When a neutral S vacancy in defect chalcopyrite ZnGa2S4 [I-4] (35-atom cell, from the pure elements) is calculated with DFT (PBEsol), the formation energy E_f is 2.66 eV.